compound	space group	system	theory	cell volume per atom [Å³ per atom]
ZrTiVN3	P3m1	+0.8% uniaxial strain along [1-100]	r2SCAN meta-GGA	10
gallium aluminum sulfide GaAl3S4	I-42m, tetragonal	external pressure of 5 GPa	MACE-MPA-0 (machine-learned potential)	19
NbMoCSi	R3m, rhombohedral	-1.2% equibiaxial strain in (11-20)	r2SCAN meta-GGA	14
W2S3Te	Imm2, orthorhombic	+0.8% equibiaxial strain in (010)	MACE-MPA-0+D3(BJ) (machine-learned potential)	20
lead hafnium manganese oxide Pb5HfMn4O15	Cmm2, orthorhombic	-	PBE+U	13
Pb6SeS5	C2/m, monoclinic	+1.5% equibiaxial strain in (010)	DFT-LDA	25
Ni4SiGe3	Pm, monoclinic	-	DFT-LDA	12
In2SbAs	P-4m2, tetragonal	-1.5% uniaxial deformation along [001]	MACE-MPA-0 (machine-learned potential)	33